Calculated properties

With PBE+D3(BJ), we obtain for a 2D slab of InSb$_{3}$Te$_{6}$ [Pm] (2-layer-thick film) an average nearest-neighbor distance of 2.991 Å, a thickness t measured between outermost atomic centres of 17.28 Å and a mean spacing of neighbouring layers of 9.944 Å.